OFR2 run on PtAlO4 [Cmmm] (remark: doubtful: it includes the strain energy of another functional's geometry) finished: energy relative to the I41md ordering = 16.28 meV/atom
MACE-MPA-0 (machine-learned potential) run on IrAlO4 [Cmmm] finished: energy relative to the I41md ordering = 31.80 meV/atom
MS0 run on TiVO4 [Pmmm] (remark: doubtful: it includes the strain energy of another functional's geometry) finished: energy relative to the I41md ordering = -19.96 meV/atom
MACE-MPA-0 (machine-learned potential) run on Hf4CO [Cmmm] finished: energy relative to the I41md ordering = -7.281 meV/atom
LAK run on ZrSnO4 [Pmm2] (remark: doubtful: it includes the strain energy of another functional's geometry) finished: energy relative to the I41md ordering = -10.96 meV/atom